HSE06 on r2SCAN geometries predicts that an O atom (bonded to 2 In, 1 Ga and 1 Zn at 1.88 to 2.45 Å) in InGaZnO4 in a low-density amorphous state at 4.75 g/cm³ (quenched sample no. 6, free of defects) (remark: such values missed their lab check; a learned potential made the glass) has a NQCC C_Q for ¹⁷O of -4.49 MHz.